Simulation summary

[r2SCAN+rVV10] interstitial H near the interface of amorphous HfO2 on monolayer WS2, 5.6 Å into the amorphous HfO2 from interface 2, bonded to 1 O at charge +1, bonded to 3 Hf at charge -1 (remark: one site in one model; one charge is only metastable; its depth differs with its charge; the same calculation in HSE06 missed its lab check): defect level (+1/-1) above the valence band edge of monolayer WS2 = 2.27 eV